Relaxed structures from a DFT study of Na on Zn's site at the threading mixed (a+c) dislocation in ZnO (P63mc)

They can include metastable forms and reference structures, such as a clean host or a free molecule. Learned potentials proposed many of the starting structures, and made any amorphous part.

The defect in the dipole's cell (NaO336Zn335, charge +1), relaxed in r2SCAN:
672
Lattice="19.4025 -19.5811 2.2742 19.1206 19.5811 -3.3933 0 0 10.4225" pbc="T T T"
O 25.092 9.307 -2.066
O 17.099 12.094 -2.009
O 23.553 12.12 -1.971
O 15.593 14.979 -1.959
O 21.908 9.29 -1.934
O 20.346 12.096 -1.92
O 18.885 14.908 -1.825
O 22.125 14.923 -1.815
Zn 28.402 7.51 -1.668
Zn 13.815 10.268 -1.661
Zn 26.734 10.261 -1.574
O 17.645 17.714 -1.617
O 20.858 17.711 -1.613
Zn 15.417 7.339 -1.511
Zn 15.459 13.052 -1.463
Zn 25.181 7.489 -1.356
Zn 17.025 10.195 -1.421
Zn 23.52 10.26 -1.359
Zn 25.178 13.064 -1.389
Zn 26.967 4.762 -1.253
Zn 18.706 7.406 -1.297
Zn 20.283 10.22 -1.314
Zn 18.712 13.007 -1.298
Zn 21.956 13.038 -1.273
Zn 21.97 7.449 -1.247
Zn 17.246 15.811 -1.186
Zn 20.541 4.658 -1.081
Zn 23.785 4.676 -1.094
Zn 20.508 15.82 -1.129
Zn 35.769 0.901 -0.991
Zn 28.924 2.056 -0.955
Zn 32.734 0.96 -0.903
Zn 19.264 18.614 -0.9
Zn 19.366 1.9 -0.809
Zn 22.568 1.897 -0.798
Zn 25.769 1.911 -0.834
O 32.901 4.856 -0.754
Zn 30.634 -0.584 -0.723
Zn 21.328 -0.894 -0.474
Zn 24.521 -0.896 -0.487
Zn 27.687 -0.854 -0.488
O 8.446 1.941 -0.523
O 11.652 1.884 -0.536
Zn 34.522 3.803 -0.467
O 7.209 4.7 -0.297
Zn 26.578 -3.689 -0.156
Zn 13.011 0.56 -0.22
O 31.689 -4.419 -0.123
Na 31.61 3.184 -0.108
O 10.549 4.617 -0.13
O 9.024 7.464 -0.09
Zn 29.863 -3.585 0.045
Zn 3.641 0.916 0.018
Zn 6.84 0.935 0.004
Zn 10.024 0.881 -0.006
Zn 17.034 -3.74 0.146
O 10.693 10.3 0.055
Zn 28.376 -6.46 0.158
Zn 5.571 3.732 0.233
O 12.308 7.372 0.167
Zn 8.826 3.712 0.3
O 28.338 7.473 0.295
O 13.869 10.289 0.335
O 13.962 4.395 0.352
Zn 7.354 6.533 0.426
O 26.677 10.278 0.394
Zn 31.615 -6.353 0.47
Zn 12.125 3.568 0.513
O 15.479 7.348 0.488
O 15.503 13.096 0.525
O 12.34 -4.718 0.639
Zn 10.592 6.458 0.599
O 25.164 7.47 0.613
O 17.06 10.217 0.567
O 23.495 10.274 0.615
O 25.121 13.109 0.584
Zn 15.584 -6.562 0.683
O 33.834 -1.753 0.67
O 26.922 4.693 0.716
O 18.734 7.394 0.689
O 21.974 7.437 0.73
O 20.288 10.234 0.666
O 18.719 13.046 0.685
O 21.931 13.075 0.704
O 10.738 -7.48 0.814
O 17.263 4.542 0.783
O 30.175 4.631 0.779
Zn 30.029 6.644 0.781
Zn 12.231 9.262 0.794
O 17.257 15.876 0.803
Zn 14.026 -9.323 0.947
Zn 33.325 -3.681 0.878
O 20.556 4.616 0.904
O 23.78 4.641 0.882
Zn 13.828 6.314 0.937
Zn 28.348 9.369 0.855
O 20.483 15.877 0.855
Zn 14.044 -3.915 1.041
O 35.735 0.986 0.995
O 28.959 1.911 1.028
Zn 13.798 12.175 0.963
O 32.527 1.291 1.054
O 25.81 1.856 1.15
Zn 15.402 9.25 1.074
O 19.218 18.679 1.079
O 7.588 -7.469 1.21
Zn 12.42 -6.576 1.226
O 9.289 -4.683 1.216
O 30.622 -0.685 1.239
O 16.174 1.715 1.185
O 19.39 1.828 1.177
O 22.602 1.845 1.185
Zn 26.811 6.594 1.188
Zn 25.132 9.351 1.175
Zn 17.069 12.087 1.209
Zn 15.564 14.928 1.243
Zn 17.084 6.463 1.261
Zn 18.661 9.286 1.261
Zn 21.914 9.321 1.299
Zn 20.333 12.096 1.31
Zn 23.563 12.129 1.266
Zn 10.828 -9.32 1.435
Zn 35.496 -0.942 1.406
Zn 15.588 3.621 1.358
Zn 28.433 3.732 1.376
Zn 20.359 6.519 1.397
Zn 23.599 6.539 1.372
Zn 18.868 14.879 1.399
Zn 22.112 14.905 1.417
O 6.19 -4.636 1.477
O 11.325 -1.943 1.516
O 21.354 -0.961 1.509
O 24.558 -0.956 1.494
O 27.714 -0.949 1.488
O 34.411 3.868 1.5
O 14.925 -1.377 1.552
O 18.131 -1.019 1.561
Zn 32.511 -0.728 1.631
Zn 18.912 3.723 1.567
Zn 22.177 3.735 1.613
Zn 25.381 3.743 1.558
Zn 17.628 17.652 1.612
Zn 20.837 17.674 1.616
Zn 9.246 -6.563 1.718
O 4.95 -1.834 1.747
O 8.156 -1.82 1.655
O 12.969 0.588 1.735
Zn 10.939 -3.83 1.765
O 23.36 -3.755 1.791
O 26.622 -3.765 1.837
Zn 30.615 1.248 1.825
Zn 34.213 1.936 1.803
O 23.335 -14.889 1.945
O 20.142 -3.758 1.863
Zn 17.828 0.906 1.931
Zn 21.002 0.943 1.916
Zn 24.209 0.944 1.902
Zn 27.421 0.953 1.871
O 31.013 4.116 1.936
O 20.109 -14.897 2.017
O 21.903 -6.552 2.03
O 25.145 -6.551 2.008
O 3.657 0.958 1.999
O 6.867 0.984 1.983
O 10.043 0.955 1.966
O 21.88 -12.124 2.098
O 25.134 -12.108 2.073
O 23.56 -9.337 2.092
O 26.826 -9.318 2.138
O 28.416 -6.504 2.146
O 16.971 -3.877 2.107
Zn 7.813 -3.707 2.092
O 29.947 -3.696 2.054
Zn 14.853 0.633 2.104
O 16.942 -14.844 2.201
O 20.33 -9.348 2.199
O 18.695 -6.588 2.222
Zn 4.617 -3.72 2.231
Zn 22.961 -1.861 2.225
Zn 26.148 -1.875 2.231
Zn 29.359 -1.803 2.216
O 5.589 3.78 2.218
Zn 19.843 -18.699 2.332
O 18.667 -12.099 2.267
Zn 19.769 -1.86 2.278
Zn 13.046 -1.452 2.338
Zn 9.817 -0.969 2.343
O 8.867 3.78 2.29
Zn 32.888 4.747 2.337
Zn 16.588 -1.967 2.37
Zn 6.574 -0.918 2.424
O 7.374 6.573 2.409
Zn 21.745 -15.88 2.531
O 17.11 -9.319 2.473
O 31.677 -6.351 2.473
Zn 21.768 -4.654 2.528
Zn 24.98 -4.651 2.505
Zn 3.35 -0.939 2.47
O 12.208 3.673 2.516
Zn 18.551 -15.898 2.645
O 15.461 -12.045 2.587
O 15.49 -6.533 2.647
Zn 28.266 -4.592 2.632
O 10.633 6.497 2.587
Zn 23.519 -13.064 2.665
Zn 25.191 -10.249 2.727
Zn 23.531 -7.458 2.673
Zn 26.77 -7.43 2.717
Zn 18.634 -4.691 2.706
Zn 11.727 1.739 2.683
Zn 2.06 1.85 2.721
Zn 5.269 1.882 2.695
Zn 8.482 1.873 2.709
O 29.834 6.655 2.741
Zn 20.302 -13.082 2.757
Zn 21.97 -10.276 2.762
Zn 28.434 -10.243 2.833
Zn 20.346 -7.478 2.788
O 12.273 9.269 2.79
O 28.244 9.366 2.822
Zn 18.768 -10.261 2.949
O 13.914 -9.285 2.911
Zn 30.027 -7.381 2.918
O 13.844 -3.659 2.896
O 33.395 -3.591 2.883
Zn 7.222 4.669 2.928
O 13.883 6.314 2.941
Zn 17.113 -13.041 2.978
O 13.853 12.175 2.964
O 12.276 -12.021 3.132
Zn 17.164 -7.459 3.085
Zn 31.586 -4.44 3.06
Zn 10.527 4.573 3.08
Zn 8.997 7.457 3.129
O 15.443 9.233 3.07
O 25.082 9.313 3.146
O 12.323 -6.494 3.194
Zn 15.505 -4.643 3.196
O 26.71 6.517 3.157
O 18.68 9.266 3.245
O 17.101 12.091 3.2
O 23.549 12.124 3.239
O 15.598 14.972 3.245
Zn 15.591 -10.229 3.305
O 28.373 3.711 3.332
O 17.119 6.423 3.251
O 23.552 6.476 3.347
O 21.901 9.292 3.275
Zn 10.648 10.304 3.27
O 20.343 12.098 3.291
Zn 13.965 -12.99 3.43
O 10.721 -9.269 3.398
O 35.437 -0.874 3.384
O 15.654 3.542 3.365
O 20.355 6.471 3.377
Zn 12.239 7.359 3.375
O 18.883 14.909 3.388
O 22.124 14.924 3.396
O 25.316 3.656 3.534
Zn 13.843 4.392 3.532
Zn 29.923 4.882 3.488
Zn 14.004 -7.439 3.557
O 32.393 -0.642 3.584
O 18.922 3.655 3.558
O 22.146 3.659 3.596
Zn 28.312 7.576 3.553
Zn 13.814 10.265 3.551
Zn 26.711 10.286 3.642
O 17.637 17.715 3.598
O 20.857 17.71 3.599
O 9.153 -6.495 3.685
O 10.797 -3.696 3.729
Zn 15.414 7.339 3.7
Zn 15.461 13.049 3.743
Zn 12.411 -10.181 3.785
O 30.649 1.405 3.78
O 34.213 2.048 3.768
Zn 17.023 10.195 3.789
Zn 25.169 13.074 3.822
Zn 12.507 -4.658 3.889
Zn 33.819 -1.898 3.901
O 17.793 0.834 3.909
O 20.968 0.866 3.897
O 24.168 0.865 3.885
O 27.4 0.902 3.859
Zn 18.699 7.407 3.913
Zn 25.15 7.495 3.852
Zn 20.278 10.223 3.897
Zn 23.509 10.265 3.853
Zn 18.709 13.008 3.913
Zn 21.952 13.04 3.938
Zn 17.218 4.595 3.992
Zn 26.867 4.76 3.996
Zn 21.955 7.453 3.964
Zn 17.242 15.811 4.025
Zn 10.834 -7.429 4.064
O 7.721 -3.629 4.063
O 14.775 0.579 4.064
Zn 20.525 4.659 4.131
Zn 23.741 4.681 4.125
Zn 20.506 15.82 4.082
O 4.562 -3.66 4.208
O 22.925 -1.927 4.205
O 26.126 -1.933 4.211
O 29.319 -1.882 4.203
Zn 35.749 0.885 4.236
O 19.838 -18.643 4.315
O 16.593 -2.093 4.347
O 19.724 -1.933 4.257
O 12.962 -1.321 4.302
O 9.726 -0.878 4.329
Zn 32.581 1.212 4.303
Zn 28.91 2.086 4.321
O 32.769 4.709 4.341
Zn 19.261 18.612 4.309
O 3.294 -0.876 4.45
O 6.5 -0.845 4.405
Zn 16.156 1.85 4.395
Zn 19.365 1.899 4.402
Zn 22.568 1.894 4.412
Zn 25.766 1.906 4.369
O 21.739 -15.834 4.511
Zn 7.632 -7.458 4.45
Zn 9.321 -4.706 4.463
O 21.712 -4.697 4.503
O 24.959 -4.682 4.488
Zn 30.641 -0.529 4.515
O 18.507 -15.837 4.623
O 23.517 -13.028 4.644
O 28.288 -4.613 4.63
Zn 34.521 3.775 4.642
O 20.275 -13.048 4.731
O 21.944 -10.259 4.736
O 25.195 -10.227 4.707
O 23.509 -7.463 4.65
O 26.787 -7.427 4.704
O 18.539 -4.751 4.673
Zn 6.188 -4.654 4.715
Zn 21.33 -0.897 4.737
Zn 24.525 -0.903 4.725
Zn 27.689 -0.872 4.725
O 2.01 1.905 4.698
O 5.225 1.936 4.673
O 8.446 1.94 4.688
O 11.652 1.884 4.675
O 28.463 -10.223 4.821
O 20.286 -7.492 4.758
Zn 11.245 -2.065 4.757
Zn 14.894 -1.297 4.782
Zn 18.113 -0.911 4.784
O 17.061 -13.008 4.949
O 18.713 -10.254 4.918
O 30.08 -7.376 4.919
Zn 8.118 -1.869 4.885
O 7.208 4.7 4.914
Zn 23.334 -3.699 5.018
Zn 4.923 -1.869 4.976
Zn 13.01 0.558 4.991
Zn 18.267 -17.742 5.08
O 17.07 -7.494 5.051
O 31.69 -4.43 5.088
Zn 20.141 -3.682 5.097
Zn 26.574 -3.695 5.061
O 10.548 4.617 5.081
O 9.023 7.465 5.121
Zn 23.369 -14.921 5.177
Zn 25.127 -6.506 5.239
O 15.347 -4.749 5.151
Zn 3.639 0.915 5.229
Zn 6.84 0.933 5.215
Zn 10.024 0.88 5.205
Zn 20.156 -14.939 5.253
Zn 21.914 -12.131 5.336
Zn 25.139 -12.111 5.303
O 15.505 -10.24 5.271
Zn 23.568 -9.314 5.327
Zn 21.909 -6.504 5.266
Zn 29.868 -3.584 5.255
O 10.692 10.303 5.267
Zn 17 -14.897 5.447
O 13.852 -12.935 5.408
Zn 20.369 -9.329 5.44
Zn 26.808 -9.297 5.365
Zn 28.376 -6.459 5.371
Zn 17.036 -3.738 5.358
Zn 5.57 3.732 5.443
O 29.917 4.8 5.435
O 12.307 7.372 5.378
Zn 18.73 -12.122 5.502
O 13.896 -7.481 5.519
Zn 18.736 -6.534 5.468
Zn 8.826 3.712 5.511
O 28.273 7.552 5.515
O 13.868 10.288 5.546
Zn 31.629 3.923 5.641
O 13.961 4.395 5.563
Zn 7.353 6.533 5.637
O 26.662 10.303 5.611
O 12.309 -10.195 5.748
Zn 17.187 -9.328 5.721
Zn 31.614 -6.36 5.683
Zn 12.125 3.567 5.724
O 15.477 7.348 5.699
O 15.508 13.079 5.733
Zn 15.574 -12.101 5.843
Zn 10.591 6.458 5.811
O 25.136 7.482 5.82
O 17.06 10.211 5.777
O 23.487 10.281 5.827
O 25.114 13.12 5.796
Zn 15.586 -6.556 5.894
O 12.343 -4.707 5.851
O 33.828 -1.772 5.895
Zn 29.97 6.71 5.903
O 18.731 7.393 5.9
O 21.965 7.438 5.942
O 20.285 10.235 5.877
O 18.718 13.046 5.897
O 21.928 13.079 5.915
O 10.734 -7.459 6.029
O 17.261 4.541 5.995
O 26.892 4.714 5.966
Zn 12.229 9.262 6.005
O 17.256 15.875 6.016
Zn 14.017 -9.313 6.15
Zn 33.329 -3.698 6.084
O 20.551 4.615 6.117
O 23.767 4.643 6.101
Zn 13.826 6.314 6.148
Zn 28.339 9.424 6.092
O 20.483 15.879 6.066
O 35.748 0.985 6.219
Zn 13.797 12.175 6.174
Zn 14.047 -3.902 6.252
O 32.591 1.281 6.264
O 28.984 2.004 6.302
Zn 15.4 9.249 6.286
O 19.218 18.682 6.289
Zn 12.427 -12.008 6.403
O 7.579 -7.452 6.417
Zn 12.421 -6.566 6.437
O 9.286 -4.673 6.427
O 16.174 1.714 6.396
O 19.39 1.827 6.388
O 22.603 1.844 6.396
O 25.81 1.858 6.353
Zn 26.785 6.623 6.404
Zn 25.124 9.361 6.387
Zn 17.074 12.078 6.422
O 30.589 -0.546 6.465
Zn 28.503 3.856 6.548
Zn 17.081 6.462 6.473
Zn 18.661 9.284 6.473
Zn 21.91 9.322 6.512
Zn 20.333 12.097 6.522
Zn 23.559 12.134 6.479
Zn 15.579 14.901 6.461
Zn 10.805 -9.3 6.643
Zn 35.485 -0.937 6.62
Zn 15.586 3.619 6.57
O 34.497 3.882 6.612
Zn 20.354 6.517 6.61
Zn 23.587 6.541 6.59
Zn 18.869 14.879 6.61
Zn 22.111 14.907 6.629
O 6.187 -4.629 6.687
O 11.325 -1.939 6.727
O 21.353 -0.964 6.721
O 24.558 -0.958 6.706
O 27.709 -0.933 6.696
O 14.924 -1.38 6.761
O 18.13 -1.021 6.773
Zn 32.481 -0.711 6.779
Zn 18.907 3.722 6.78
Zn 22.168 3.731 6.828
Zn 25.367 3.737 6.77
Zn 17.63 17.655 6.821
Zn 20.837 17.675 6.827
Zn 9.237 -6.551 6.929
O 8.155 -1.816 6.866
O 12.97 0.588 6.947
Zn 10.938 -3.826 6.976
O 23.36 -3.756 7.003
O 4.949 -1.832 6.957
Zn 27.45 0.977 7.046
Zn 34.234 1.978 7.016
O 18.212 -17.68 7.054
O 20.141 -3.761 7.075
O 26.624 -3.757 7.052
Zn 17.828 0.904 7.143
Zn 21.002 0.941 7.126
Zn 24.216 0.943 7.11
Zn 30.745 1.476 7.101
O 20.106 -14.899 7.225
O 23.335 -14.89 7.155
O 21.903 -6.553 7.242
O 25.146 -6.547 7.22
O 3.661 0.958 7.21
O 6.868 0.986 7.194
O 10.044 0.957 7.178
O 21.881 -12.124 7.309
O 25.134 -12.107 7.284
O 23.561 -9.336 7.304
O 26.828 -9.313 7.35
O 16.973 -3.877 7.318
Zn 7.809 -3.702 7.303
O 29.958 -3.66 7.26
Zn 14.853 0.631 7.314
O 16.941 -14.833 7.41
O 20.331 -9.35 7.409
O 18.692 -6.594 7.435
O 28.42 -6.489 7.358
Zn 4.614 -3.716 7.442
Zn 22.962 -1.862 7.436
Zn 26.154 -1.864 7.447
Zn 29.383 -1.75 7.405
O 5.595 3.78 7.428
Zn 19.837 -18.7 7.542
O 18.668 -12.101 7.471
Zn 19.768 -1.863 7.489
O 31.51 3.594 7.496
O 8.869 3.781 7.501
Zn 16.587 -1.968 7.583
Zn 13.046 -1.452 7.55
Zn 9.817 -0.967 7.554
Zn 6.572 -0.916 7.635
O 7.376 6.574 7.62
Zn 21.743 -15.88 7.739
O 17.105 -9.335 7.688
O 31.674 -6.35 7.686
Zn 21.768 -4.655 7.739
Zn 24.984 -4.647 7.716
Zn 3.348 -0.938 7.681
O 12.21 3.673 7.728
Zn 18.547 -15.902 7.85
O 15.459 -12.093 7.811
Zn 28.28 -4.57 7.84
Zn 33.161 4.707 7.781
O 10.635 6.498 7.798
Zn 23.52 -13.064 7.876
Zn 25.193 -10.246 7.937
Zn 23.532 -7.456 7.885
Zn 26.775 -7.422 7.927
O 15.494 -6.534 7.858
Zn 18.633 -4.696 7.917
Zn 11.728 1.739 7.894
Zn 2.064 1.851 7.932
Zn 5.27 1.883 7.906
Zn 8.483 1.874 7.92
O 29.911 6.574 7.888
Zn 20.303 -13.084 7.964
Zn 21.971 -10.276 7.973
Zn 28.433 -10.242 8.044
Zn 20.347 -7.48 8
O 12.274 9.27 8.001
O 13.923 -9.285 8.115
Zn 30.025 -7.379 8.131
O 13.848 -3.657 8.109
O 33.412 -3.637 8.087
Zn 7.226 4.67 8.139
O 28.274 9.321 8.056
Zn 17.135 -13.048 8.21
Zn 18.772 -10.265 8.16
O 13.885 6.315 8.152
O 13.853 12.179 8.175
Zn 17.162 -7.471 8.296
Zn 31.586 -4.437 8.27
Zn 10.53 4.573 8.292
Zn 30.274 4.775 8.33
Zn 8.999 7.458 8.34
O 15.445 9.234 8.282
O 12.321 -12.01 8.359
O 12.331 -6.493 8.406
Zn 15.506 -4.646 8.406
O 26.749 6.527 8.369
Zn 15.583 -10.255 8.508
O 17.123 6.424 8.463
O 18.683 9.266 8.458
Zn 10.649 10.305 8.481
Zn 13.964 -13.045 8.599
O 10.73 -9.266 8.611
O 35.434 -0.869 8.601
O 15.657 3.543 8.577
O 28.615 3.835 8.614
O 20.364 6.472 8.591
O 23.574 6.477 8.565
Zn 12.241 7.36 8.586
O 32.386 -0.766 8.75
O 25.389 3.672 8.748
Zn 13.846 4.393 8.744
Zn 14.011 -7.442 8.768
O 18.932 3.658 8.771
O 22.173 3.668 8.811
O 9.156 -6.491 8.897
O 10.8 -3.694 8.94
Zn 12.426 -10.166 9.006
O 27.395 0.921 9.041
O 34.205 2.069 9.005
Zn 12.51 -4.656 9.1
Zn 33.851 -1.964 9.089
O 17.794 0.834 9.12
O 20.97 0.87 9.107
O 24.173 0.876 9.095
O 30.693 1.324 9.083
Zn 17.224 4.595 9.204
Zn 10.84 -7.422 9.272
O 7.722 -3.627 9.275
O 14.777 0.578 9.275
O 4.559 -3.656 9.42
O 22.925 -1.923 9.416
O 26.126 -1.921 9.427
O 29.285 -1.9 9.397
O 19.849 -18.649 9.523
O 19.724 -1.932 9.468
O 12.962 -1.32 9.514
O 9.727 -0.877 9.54
O 16.592 -2.094 9.559
O 6.5 -0.843 9.616
Zn 16.156 1.85 9.606
O 21.754 -15.835 9.72
Zn 7.627 -7.436 9.668
Zn 9.323 -4.702 9.676
O 21.713 -4.694 9.715
O 24.961 -4.678 9.7
O 3.293 -0.873 9.661
O 18.547 -15.842 9.826
O 28.287 -4.616 9.839
O 20.283 -13.045 9.939
O 23.521 -13.027 9.854
O 21.946 -10.256 9.947
O 25.196 -10.226 9.918
O 23.51 -7.46 9.861
O 26.787 -7.427 9.914
O 18.539 -4.752 9.884
Zn 6.185 -4.646 9.929
O 2.013 1.907 9.909
O 5.226 1.938 9.885
O 28.465 -10.222 10.033
O 20.287 -7.489 9.969
Zn 11.245 -2.063 9.968
Zn 14.894 -1.298 9.996
Zn 18.112 -0.911 9.996
O 18.718 -10.252 10.128
O 30.082 -7.374 10.131
Zn 8.118 -1.867 10.097
O 17.082 -13.005 10.175
Zn 23.335 -3.696 10.229
Zn 4.922 -1.866 10.188
Zn 18.28 -17.742 10.282
O 17.07 -7.498 10.262
Zn 20.141 -3.682 10.307
Zn 23.378 -14.92 10.389
Zn 25.128 -6.502 10.449
O 15.346 -4.756 10.361
Zn 20.18 -14.935 10.467
Zn 21.921 -12.128 10.547
Zn 25.142 -12.109 10.514
O 15.504 -10.249 10.473
Zn 23.57 -9.311 10.538
Zn 21.91 -6.501 10.477
O 13.881 -13.019 10.563
Zn 26.809 -9.296 10.575
Zn 17.052 -14.901 10.653
Zn 18.746 -12.115 10.723
Zn 20.372 -9.325 10.652
O 13.896 -7.493 10.731
Zn 18.735 -6.535 10.678
Zn 17.184 -9.334 10.928
Zn 15.569 -12.111 11.043
O 12.328 -10.232 10.969
Zn 12.493 -12.056 11.592
O 18.226 -17.672 12.259
